DFT results

reaction Cu(CH₃C(O)CHC(CH₂)O)* → Cu* + CH₃C(O)CHC(CH₂)O* on Al-terminated θ-CuAl₂(001) | harmonic transition-state theory on optB88-vdW//rev-vdW-DF2 (remark: the same calculation in rev-vdW-DF2 missed its lab check on barriers) | log10 of the forward rate constant in s⁻¹ at 200 °C 10.4 | log10 of the forward rate constant in s⁻¹ at 300 °C 10.8 | log10 of the forward rate constant in s⁻¹ at 400 °C 11.1
SiH2(NEt2)2 adsorbed on bare α-Al2O3(0001), molecular adsorbate, areal density 0.73 nm⁻² | r2SCAN+rVV10 (remark: partly dissociated, with a bond stretched by over 18%) | E_def,surf 1.75 eV | molecular deformation energy on adsorption 4.07 eV | interaction energy of the strained adsorbate and surface in the distortion/interaction analysis -9.16 eV | nonlocal dispersion component of E_ads -0.80 eV
OH-terminated amorphous SiO₂ (4.1 OH nm⁻²), reaction [C4H12NSi]* + Ru(chd)(CO)3 → [C4H12NSi]Ru(chd)(CO)2* + CO (Ru(chd)(CO)3 = tricarbonyl(1,3-cyclohexadiene)ruthenium) at a full inhibitor layer of bis(dimethylamino)dimethylsilane (bound by SiMe2(NMe2)2 + H* → SiC4H12N* + C2H7N; 2.1 per nm²), less one molecule per cell,, simulation cell cross-section 1.45 nm² | rev-vdW-DF2//r2SCAN+rVV10 (remark: not checked against measurements; one patch of a glass that a learned potential made; the reference layer relaxed to a lower form; the slab has a lower form) | energy of the adsorbed products relative to the separated reactants 0.67 eV | overall reaction energy, separated reactants to separated products 0.81 eV
bare Ru(0001) surface, N atom (in C2H6N; bonded to 2 C, and to 2 Ru of the surface) of reacted Sn(NMe2)4 (split into C6H18N3Sn (on Ru) and C2H6N (on Ru)), adsorbed at an areal density of 0.99/nm² | PBEsol ΔSCF on r2SCAN+rVV10 geometries (remark: not checked against measurements; other products may be lower) | N 1s binding energy shift with respect to N bound to 2 C and one Sn in gas-phase TDMASn after adding the work function of the adsorbate-free surface 0.29 eV
a-InGaZnO₄ at a low density of 5.53 g/cm³, H atom (neighbours In at 1.69 Å (which has 4 O); nearest O at 2.55 and 2.58 Å) at an O vacancy holding two H (charge 0; as two H on metals; the missing O was bonded to 2 In and 2 Zn; nearest metals In at 2.0 Å, Zn at 2.2 Å, In at 2.3 Å, Zn at 2.5 Å and Zn at 3.5 Å) | HSE06 on r2SCAN geometries (remark: such values missed their lab check, which had only other elements; a learned potential made the glass) | ²H QCC (C_Q) 0.067 MHz | η (EFG) 0.03
gaseous VCl3(NMe2), name: trichloro(dimethylamido)vanadium | binary-encounter-Bethe (BEB) theory on Hartree-Fock orbitals with an ωB97M-V threshold (remark: not checked against measurements; its ionization threshold is unsure; Hartree-Fock's electronic state may differ from DFT's) | σ_ion (total, electron impact, 10 eV) 0.173 Å² | σ_ion (total, electron impact, 12 eV) 0.552 Å² | σ_ion (total, electron impact, 15 eV) 2.65 Å² | σ_ion (total, electron impact, 20 eV) 6.86 Å² | σ_ion (total, electron impact, 30 eV) 13.0 Å² | σ_ion (total, electron impact, 50 eV) 18.1 Å²
wurtzite Al0.75Sc0.25N with Ti on 8.33% of the cation sites and C on 8.33% of the anion sites, stress-free, one quasi-random Al32Sc12Ti4C4N44 cell | DFT (r2SCAN) | static dielectric constant in the c-plane, strain-clamped 10.14 | ε∥(0) for E ∥ c at fixed strain 14.62
the reactant complex of the gas-phase ligand exchange RhF6 + AlCl3 → RhClF5 + AlCl2F, quartet | ωB97X-D3(BJ) | entropy with respect to the infinitely separated reactants (298 K, 1 bar) -142.6 J/(mol K) | internuclear distance R(F–Al) of the additional bond between the two reactant fragments 1.87 Å | F-Al Mayer bond order (extra bond between the reactants) 0.55 | net Hirshfeld charge on the first reactant moiety -0.14 e | total spin population on the atoms of the first reactant 1.99
the gas-phase reaction Mo(EtCp)2H2 → Mo(EtCp)2H + H | a collision-limit estimate on r2SCAN-D4//PBE0-D3(BJ) (remark: not checked against measurements) | log10 of an upper bound on the high-pressure rate constant in s⁻¹ at 200 °C -13.4 | log10 of an upper bound on the high-pressure rate constant in s⁻¹ at 300 °C -8.1 | log10 of an upper bound on the high-pressure rate constant in s⁻¹ at 400 °C -4.3
gaseous RuH, name: ruthenium monohydride | ωB97M-V//ωB97X-D3(BJ) (remark: a ground state's spin is unsure; not a one-electron transition, so may not be a spectrum's first strong band) | ΔE for cation relaxation from the neutral equilibrium structure -0.01 eV
molecularly adsorbed ethylbenzene layer on molybdenum (321), 1.11 nm² cell, PhEt: ethylbenzene | rev-vdW-DF2 | work function Φ at 0.9 nm⁻² 3.82 eV | average Bader charge per adsorbate at a coverage of 0.9 nm⁻² -1.07 e | work function Φ at 1.8 nm⁻² 3.34 eV | average Bader charge per adsorbate at a coverage of 1.8 nm⁻² -1.10 e | work function Φ at 2.7 nm⁻² 3.18 eV | average Bader charge per adsorbate at a coverage of 2.7 nm⁻² -0.77 e
pristine GaAs(110), C atom (bonded to 2 H, O and C) of intact adsorbed EtOH, adsorbed at an areal density of 0.74/nm² | HSE06 ΔSCF on r2SCAN+rVV10 geometries (remark: not checked against measurements; less sure, as electrons probably drifted into a level that the hole pulls down) | core-level C 1s binding-energy shift (relative to C bonded to 2 H, O and C in gaseous EtOH) -0.38 eV